{"formula": "Al2 Ga1 O6 Sc1", "sg": "No. 146", "xc": "DFT (PBE)", "volume [Å³/atom]": 9.9}
{"formula": "(0 0 1) Mg2 O3 Zn1 surface", "sg": "No. 71", "case": "9.0 Å thick film", "xc": "DFT (PBEsol)", "surface energy [J/m2]": 2.19}
{"formula": "Bi2 Te3", "case": "Si-for-Bi substitution (Si(Bi)) in a sheet, 25% Si substitution", "xc": "DFT (PBEsol)", "height between the outermost atoms [Å]": 7.487, "mean distance from the doped site to its 6 nearest neighbours [Å]": 2.854, "change in area per atom [%]": -6.080}
{"formula": "hcp Cu", "sg": "P63/mmc", "case": "(0001) surface, 10.3 Å film", "xc": "WC", "work function [eV]": 4.90, "measured": "Cu (phase not stated): work function = 4.65 eV (polycrystal or average over low-index faces)"}
{"formula": "(11-20) C1 Si1 V2 surface", "sg": "No. 166", "case": "4.3 Å thick film", "xc": "DFT (PBEsol)", "surface energy [J/m2]": 2.59}
{"formula": "Hf1 N4 Ti5 Zr2", "sg": "No. 38", "xc": "PET-OMat-S (machine-learned potential)", "formation energy [eV/atom]": -1.31}
{"formula": "(11-20) Bi2 Ca1 Zr1 surface", "sg": "No. 166", "case": "6.5 Å thick film", "xc": "PET-OMAD-S (machine-learned potential)", "surface energy [J/m2]": 0.80}
{"formula": "Mo1 S4 Sn1", "sg": "No. 187", "case": "Bi-for-Sn substitution (Bi(Sn)), 1 out of 4", "xc": "PET-OMat-S+D3(BJ) (machine-learned potential)", "substitution energy [eV]": 1.24}
{"formula": "zinc-blende BP", "sg": "F-43m", "case": "Zn substituting for B, 1 in 27", "xc": "DFT (PBEsol)", "remark": "doubtful", "net spin moment of the cell [μB]": 0.384, "largest spin moment on one atom [μB]": 0.036}
{"formula": "1T-TiSe2", "case": "two-dimensional structure, 4L", "xc": "DFT-LDA", "work function [eV]": 5.62}
{"formula": "Co3Se4", "sg": "C2/m", "case": "(001) surface, 5.3 Å film", "xc": "DFT-LDA", "work function [eV]": 5.09}
{"formula": "TiHfCN", "sg": "P4/mmm", "case": "(110) surface, 4.5 Å film", "xc": "DFT (r2SCAN)", "remark": "doubtful: it includes the strain energy of another functional's geometry", "surface energy [J/m2]": 1.63}
{"formula": "Lu", "sg": "P63/mmc", "case": "(0001) surface, 16.1 Å film", "xc": "DFT (PBEsol)", "density of states within about 0.2 eV of the Fermi level [states/eV per atom]": 2.045}
{"formula": "Al4 Cu1 Ru1", "sg": "No. 166", "xc": "PET-OMat-S (machine-learned potential)", "remark": "without LO-TO splitting", "highest zone-center phonon [cm-1]": 306}
{"formula": "(1 1 0) quaternary Heusler VFeCoSi surface", "case": "8.0 Å thick film", "xc": "DFT (PBE)", "remark": "doubtful", "work function [eV]": 4.66}
{"formula": "rutile SnO2", "xc": "hybrid DFT (HSE06)", "calculated band gap [eV]": 2.76, "measured": "band gap = 3.5 eV (approximate)"}